Calculated properties

Rb3Au3Bi2 in R-3m by r2SCAN → V/N 35 Å³ per atom
KTiBi in P4/nmm by PBE → V/N 32 Å³ per atom